{"compound": "CrC4", "space_group": "Pnnm, No. 58", "system": "keeping the CrB4 lattice", "method": "DFT-PBEsol", "⟨dNN⟩ [Å]": 1.489, "average distance from the C site to its first coordination shell [Å]": 1.893}
{"compound": "Sb4AlNAs4", "space_group": "I-4, No. 82", "system": "[110] axis strained by +1%, remaining dimensions unchanged", "method": "DFT-r2SCAN", "⟨dNN⟩ [Å]": 2.351, "shortest As–neighbor distance in the first coordination shell [Å]": 2.454, "distance from arsenic to the furthest atom in its first coordination sphere [Å]": 2.689}
{"compound": "InGa2NAs2", "space_group": "Imm2", "system": "+1.12% shear strain between [100] and [001]", "method": "DFT-r2SCAN", "⟨dNN⟩ [Å]": 2.280, "shortest N–neighbor distance in the first coordination shell [Å]": 2.110, "distance from nitrogen to the furthest atom in its first coordination sphere [Å]": 2.241}
{"compound": "CdSnGe2P4", "space_group": "I-4, No. 82", "system": "keeping the CdZnGe2P4 lattice", "method": "DFT-r2SCAN", "⟨dNN⟩ [Å]": 2.346, "average Sn-site bond length (4 nearest neighbors) [Å]": 2.522}
{"compound": "Ta3Zr2CN4", "space_group": "P3m1, No. 156", "system": "keeping the Ta3Nb2CN4 lattice", "method": "DFT-r2SCAN", "⟨dNN⟩ [Å]": 2.203, "average Zr-site bond length (6 nearest neighbors) [Å]": 2.292}
{"compound": "RbClF2", "space_group": "R-3m", "system": "on the lattice of KClF2", "method": "DFT-r2SCAN", "⟨dNN⟩ [Å]": 2.061, "average Rb-site bond length (6 nearest neighbors) [Å]": 2.679}
{"compound": "PtB", "space_group": "Pnma", "system": "on the lattice of NiB", "method": "DFT-PBEsol", "⟨dNN⟩ [Å]": 1.895, "average Pt-site bond length (7 nearest neighbors) [Å]": 2.151}
{"compound": "InAl2As3", "space_group": "I-4m2, No. 119", "system": "keeping the InAl2P3 lattice", "method": "DFT-r2SCAN", "⟨dNN⟩ [Å]": 2.404, "average As-site bond length (4 nearest neighbors) [Å]": 2.432}
{"compound": "Sn7Se2Te5", "space_group": "C2/m, No. 12", "system": "[100]–[010] shear strain: +1.5%", "method": "DFT-r2SCAN", "⟨dNN⟩ [Å]": 3.055, "shortest Se–neighbor distance in the first coordination shell [Å]": 2.996, "distance from selenium to the furthest atom in its first coordination sphere [Å]": 3.213}
{"compound": "Cu2InGaS4", "space_group": "I-4", "system": "+3.6% shear strain between [001] and [110]", "method": "DFT-HSE06", "⟨dNN⟩ [Å]": 2.327, "shortest Cu–neighbor distance in the first coordination shell [Å]": 2.323, "distance from copper to the furthest atom in its first coordination sphere [Å]": 2.352}
{"compound": "Hf6NiGe2", "space_group": "P-62m, No. 189", "system": "[0001] axis strained by +1%, remaining dimensions unchanged", "method": "DFT-r2SCAN", "⟨dNN⟩ [Å]": 2.741, "shortest Hf–neighbor distance in the first coordination shell [Å]": 2.575, "distance from hafnium to the furthest atom in its first coordination sphere [Å]": 3.554}
{"compound": "LiAgGa2Te4", "space_group": "I-4, No. 82", "system": "[110] axis strained by +3.6%, remaining dimensions unchanged", "method": "DFT-HSE06", "⟨dNN⟩ [Å]": 2.688, "shortest Li–neighbor distance in the first coordination shell [Å]": 2.792, "distance from lithium to the furthest atom in its first coordination sphere [Å]": 2.831}
{"compound": "Ga3NP2", "space_group": "C222, No. 21", "system": "keeping the Al3NP2 lattice", "method": "DFT-r2SCAN", "⟨dNN⟩ [Å]": 2.116, "average distance from the Ga site to its first coordination shell [Å]": 2.023}
{"compound": "1T-TiSe2", "system": "[11-20] axis strained by +3.6%, remaining dimensions unchanged", "method": "r2SCAN+D3(BJ)", "⟨dNN⟩ [Å]": 2.542, "shortest Ti–neighbor distance in the first coordination shell [Å]": 2.542, "distance from titanium to the furthest atom in its first coordination sphere [Å]": 2.571}
{"compound": "InGa2P3", "space_group": "I-4m2, No. 119", "system": "under biaxial strain of +2.4% in the (001) plane, other dimensions fixed", "method": "DFT-r2SCAN", "⟨dNN⟩ [Å]": 2.441, "shortest In–neighbor distance in the first coordination shell [Å]": 2.557, "distance from indium to the furthest atom in its first coordination sphere [Å]": 2.557}
{"compound": "NaHf2N3", "space_group": "P-3m1", "system": "+1% biaxial strain in the (0001) plane, other dimensions held", "method": "DFT-HSE06", "⟨dNN⟩ [Å]": 2.239, "shortest Na–neighbor distance in the first coordination shell [Å]": 2.606, "distance from sodium to the furthest atom in its first coordination sphere [Å]": 2.606}
{"compound": "LiBaTlSb2", "space_group": "I-4m2, No. 119", "system": "keeping the LiBaInSb2 lattice", "method": "DFT-r2SCAN", "⟨dNN⟩ [Å]": 3.095, "average Tl-site bond length (8 nearest neighbors) [Å]": 3.075}
{"compound": "CaRe2O8", "space_group": "P-3m1, No. 164", "system": "keeping the CaMn2O8 lattice", "method": "r2SCAN+D3(BJ)", "⟨dNN⟩ [Å]": 1.767, "average Re-site bond length (4 nearest neighbors) [Å]": 1.719}
{"compound": "MoAl", "space_group": "Cmmm", "system": "on the lattice of NbAl", "method": "DFT-r2SCAN", "⟨dNN⟩ [Å]": 2.818, "average Mo-site bond length (12 nearest neighbors) [Å]": 2.874}
{"compound": "M'-type GdTaO4", "system": "[010]–[100] shear strain: +4.5%", "method": "DFT-PBEsol", "⟨dNN⟩ [Å]": 1.980, "shortest Gd–neighbor distance in the first coordination shell [Å]": 2.304, "distance from gadolinium to the furthest atom in its first coordination sphere [Å]": 2.542}
{"compound": "rock-salt InAs", "space_group": "Fm-3m", "system": "on the lattice of InP", "method": "DFT-PBEsol", "⟨dNN⟩ [Å]": 2.728, "average As-site bond length (6 nearest neighbors) [Å]": 2.728}
{"compound": "Ga4In2PSb5", "space_group": "P3m1, No. 156", "system": "under biaxial strain of +2.4% in the (11-20) plane, other dimensions fixed", "method": "DFT-r2SCAN", "⟨dNN⟩ [Å]": 2.665, "shortest Sb–neighbor distance in the first coordination shell [Å]": 2.696, "distance from antimony to the furthest atom in its first coordination sphere [Å]": 2.874}
{"compound": "ErCoAg", "space_group": "Imma, No. 74", "system": "keeping the ErCoZn lattice", "method": "DFT-PBEsol", "⟨dNN⟩ [Å]": 2.634, "average Ag-site bond length (6 nearest neighbors) [Å]": 2.557}
{"compound": "Pb2HgSn3Se6", "space_group": "C2/m, No. 12", "system": "[010] axis strained by -3%, remaining dimensions unchanged", "method": "DFT-r2SCAN", "⟨dNN⟩ [Å]": 2.818, "shortest Sn–neighbor distance in the first coordination shell [Å]": 2.736}